DFT results

With DFT (PBEsol), we obtain for In3Se2 (space group R-3m, No. 166) a formation energy of -0.37 eV/atom.
With WC, we obtain for CdIn2SiO6 (space group R3, No. 146) (R3 site ordering, fraction of unlike pairs = 62%) (remark: doubtful: it includes the strain energy of another functional's geometry) an energy relative to the R-3 order of -7.433 meV/atom.
With optPBE-vdW, we obtain for Pd2AlPb3 (space group Fmm2, No. 42) a formation energy of -0.19 eV/atom.
With WC, we obtain for Au4CoSn2S7 (space group C2, No. 5) (remark: not the ground state; doubtful: it includes the strain energy of another functional's geometry) a formation energy of -0.04 eV/atom.